{"formula": "OSc2TiZn", "sg": "P4/mmm", "xc": "DFT-r2SCAN", "d ln μ/d ln V of the magnetic moment μ": 1.71, "bulk modulus (K) [GPa]": 116}
{"formula": "MgO24Pt3S6", "sg": "R3", "xc": "DFT-r2SCAN", "d ln μ/d ln V of the magnetic moment μ": -0.03, "bulk modulus (K) [GPa]": 50.6}
{"formula": "PdSi2Y2", "sg": "C2/m", "xc": "DFT-r2SCAN", "d ln μ/d ln V of the magnetic moment μ": -0.05, "bulk modulus (K) [GPa]": 105}
{"formula": "CoCuGaTi", "sg": "F-43m", "xc": "DFT-r2SCAN", "d ln μ/d ln V of the magnetic moment μ": 1.51, "bulk modulus (K) [GPa]": 156}
{"formula": "InO6SnSr2", "sg": "P21/c", "xc": "DFT-r2SCAN", "d ln μ/d ln V of the magnetic moment μ": 0.05, "bulk modulus (K) [GPa]": 131}
{"formula": "MnPt9Sc2", "sg": "P4/mmm", "xc": "DFT-r2SCAN", "d ln μ/d ln V of the magnetic moment μ": 0.55, "bulk modulus (K) [GPa]": 220}
{"formula": "Fe2Se2Y7", "sg": "Imm2", "xc": "DFT-r2SCAN", "d ln μ/d ln V of the magnetic moment μ": 1.15, "bulk modulus (K) [GPa]": 58.2}
{"formula": "Ni5Sc", "sg": "P6/mmm", "xc": "DFT-r2SCAN", "d ln μ/d ln V of the magnetic moment μ": 1.40, "bulk modulus (K) [GPa]": 177}
{"formula": "Mn5Ti4V", "sg": "P4/mmm", "xc": "DFT-r2SCAN", "d ln μ/d ln V of the magnetic moment μ": 3.24, "bulk modulus (K) [GPa]": 84.8}
{"formula": "CoNbRu2", "sg": "Amm2", "xc": "DFT-r2SCAN", "d ln μ/d ln V of the magnetic moment μ": 2.29, "bulk modulus (K) [GPa]": 240}
{"formula": "Sc9C2Bi3", "sg": "P-3m1", "xc": "DFT-r2SCAN", "d ln μ/d ln V of the magnetic moment μ": 0.90, "bulk modulus (K) [GPa]": 83.6}
{"formula": "AlNi9Zn2", "sg": "P4/mmm", "xc": "DFT-r2SCAN", "d ln μ/d ln V of the magnetic moment μ": 0.96, "bulk modulus (K) [GPa]": 196}